We ran GGA-PBEsol on a neutral calcium-on-selenium antisite (Ca_Se) (next to 6 La) in CaLa3Se4 (calcium lanthanum selenide) [Pm-3m] (32-site supercell) and found that its density of states N(E) averaged over approximately E_F ± 0.4 eV is 0.507 states/eV per atom.

We ran GGA-PBEsol on Eu2GeAs2 [Cmc21] and found that its volume per atom is 24.0 Å³/atom.

We ran HSE06+D3(BJ) on Au substituting for Pt in 1T-PtSe2 [P-3m1] (1 in 9) (remark: doubtful: it includes the strain energy of another functional's geometry) and found that its substitutional energy is 2.00 eV.

We ran r²SCAN on a neutral calcium monovacancy (V_Ca) (site 2 of 2) in Ca4MgS5 (calcium magnesium sulfide) [Immm] (30-atom cell, μ_i = μ_i(pure element)) and found that its energy of formation is 8.14 eV.

When the (0 0 1) face of Ba2VO4 (barium vanadium oxide) [I4/mmm] (film 19.9 angstroms in thickness) is calculated with PBEsol+U+SOC, the maximum site-projected spin moment is 0.992 μ_B and the largest orbital moment magnitude on any atom is 0.028 μ_B.

When K4TlInCl6 [C2/m] is calculated with r²SCAN+SOC, the K2TlCl3–K2InCl3 mixing energy (Immm endmembers as reference) is -0.066 meV atom⁻¹.

We ran optB88-vdW on chromium on the bismuth site (Cr_Bi) in Ba2BiTaO6 (barium bismuth tantalum oxide) [R-3] (substitution level 1/4) (remark: doubtful: it includes the strain energy of another functional's geometry) and found that its substitutional energy is -1.50 eV.

When platinum on the tungsten site (Pt_W) in tungsten diarsenide (WAs2) [C2/m] (substitution level 1/12) is calculated with HSE12, the density of states N(E) averaged over approximately E_F ± 0.4 eV is 0.251 states/eV per atom.

When the (1 1 0) face of HfNH [F-43m] (film 8.7 angstroms in thickness) is calculated with GGA-PBEsol, the surface formation energy is 1.64 J/m².

When Cd3Zn6Se3AsTe5 [P1] (closely spaced impurity pair) is calculated with r²SCAN+rVV10+SOC (remark: doubtful: it includes the strain energy of another functional's geometry), the energy change ΔE on forming the pair from isolated defects is 0.099 eV.

When Au substituting for Zn (site 2 of 5) in Ca2Zn7Ga [P-4m2] (7.14% Au) is calculated with r²SCAN+SOC, the density of states N(E) averaged over approximately E_F ± 0.4 eV is 0.390 states/eV per atom.

We ran r²SCAN on the (10-11) face of Sr4S3 (strontium sulfide) [R-3m] (film 7.3 angstroms in thickness) (remark: doubtful) and found that its density of states N(E) averaged over approximately E_F ± 0.2 eV is 0.468 states/eV per atom.

We ran r²SCAN+SOC on niobium on the hafnium site (Nb_Hf) in HfTa5N6 (hafnium tantalum nitride) [P-3m1] (substitution level 1/4) and found that its density of states N(E) averaged over approximately E_F ± 0.4 eV is 0.264 states/eV per atom.

When a neutral iron-on-platinum antisite (Fe_Pt) in FeCo2PtN (iron cobalt platinum nitride) [P4/mmm] (30-site supercell) is calculated with HSE, the total spin moment per cell is 44.59 μ_B and the maximum site-projected spin moment is 3.258 μ_B.

We ran GGA-PBEsol on Cr2Pd2C (chromium palladium carbide) [R-3m] (remark: without LO-TO splitting) and found that its ω_max(Γ) is 728 cm⁻¹.

We ran PET-OMat-S (machine-learned potential) on the (1 1 0) face of Zr2Pt2GaBi intermetallic [I-42d] (film 6.7 angstroms in thickness) and found that its surface formation energy is 1.42 J/m².

When Hf2CoSn [P21/m] is calculated with HSEsol, the density of states N(E) averaged over approximately E_F ± 0.4 eV is 0.548 states/eV per atom.

When a neutral platinum monovacancy (V_Pt) in IrPtGe2 (iridium platinum germanide) [P21/m] (32-site supercell) is calculated with GAM, the density of states N(E) averaged over approximately E_F ± 0.4 eV is 0.253 states/eV per atom.

We ran r²SCAN on a neutral tellurium monovacancy (V_Te) (site 1 of 7) in Hg2Zn5Te7 (mercury zinc telluride) [R3m] (42-site supercell) and found that its average outward displacement of the defect's nearest neighbors is -0.049 Å and its max. displacement of host atoms is 2.131 Å.

When iron on the rhodium site (Fe_Rh) in K4RhO5 (potassium rhodium oxide) [I4] (substitution level 1/4) is calculated with r²SCAN, the maximum site-projected spin moment is 2.212 μ_B.

We ran r²SCAN+rVV10 on WTe3 (tungsten telluride) [P21/m] and found that its unit-cell edge length a is 3.562 Å, its b-axis lattice constant is 8.424 Å, its c lattice constant is 7.099 Å, its D_calc is 9.125 g/cm^3, its average nearest-neighbor distance is 2.803 Å and its avg. distance from Te to its 2 NNs is 2.816 Å.

We ran HSE06@PBE on W2S3Se [Cm] and found that its computed bandgap is 1.42 eV.

When the (110) surface of TaVRuAl [F-43m] (6.6 Å film) is calculated with v2-sregTM, the density of states N(E) averaged over approximately E_F ± 0.2 eV is 0.821 states/eV per atom, the electron spin polarization in an energy window around E_F is 29.12 % and the maximum site-projected spin moment is 1.976 μ_B.

We ran HSE06+BSE on K2NiF4-type dicalcium silicate [I4/mmm] and found that its refractive index at 589 nm including excitonic effects is 1.944. Experimentally, Ca2SiO4 (β (larnite), P21/c) has a refractive index of 1.715 (at 589 nm).

When the (100) surface of SrRuAgP [P4/nmm] (4.0 Å film) is calculated with GGA-PBEsol, the surface formation energy is 1.25 J/m².

When the (1 1 0) face of HfZrRuRh intermetallic [F-43m] (film 9.1 angstroms in thickness) is calculated with r²SCAN+rVV10+SOC, the workfunction is 4.29 eV.

We ran GGA-PBEsol on Co3Ni2Ag3 intermetallic [Cmmm] (remark: doubtful: the cell and its end members may not have kept one structure) and found that its Ni5Ag3–Co5Ag3 mixing energy (Cmmm endmembers as reference) is 17.39 meV atom⁻¹.

We ran GGA-PBEsol on a neutral Pd-on-Mg antisite in MgZrPd2 [P4/mmm] (32-atom cell) and found that its density of states N(E) averaged over approximately E_F ± 0.4 eV is 0.732 states/eV per atom.

When HfNb2Mo8 intermetallic [C2/m] is calculated with MACE-MPA-0 (machine-learned potential), the B_0 is 275 GPa.

We ran r²SCAN on aluminum on the arsenic site (Al_As) in Y2ScAs2 (yttrium scandium arsenide) [P4/mbm] (substitution level 1/12) and found that its density of states N(E) averaged over approximately E_F ± 0.4 eV is 0.641 states/eV per atom.

When lead on the aluminum site (Pb_Al) in ScInAl2N4 (scandium indium aluminum nitride) [C2/m] (substitution level 1/8) is calculated with HSE (remark: doubtful: a hybrid seldom loses a moment, so this one has probably kept a false state from its start), the computed largest E_g near the Fermi energy is 2.267 eV, the computed electronic gap between occupied and empty levels is 0.000 eV, the total spin moment per cell is 0.000 μ_B and the maximum site-projected spin moment is 0.000 μ_B.

When Pb substituting for In in Ba2In2O5 [C2/c] (1 in 8) is calculated with WC (remark: doubtful: it includes the strain energy of another functional's geometry), the substitutional energy is 1.67 eV.